Calculated properties

CdGa6GeAs8 [F-43m], temperature: 300, doping: 20; r2SCAN with spin-orbit coupling; conductivity mass with 10²⁰ electrons per cm³ at 300 K 0.31 mₑ; conductivity mass with 10²⁰ holes per cm³ at 300 K 0.53 mₑ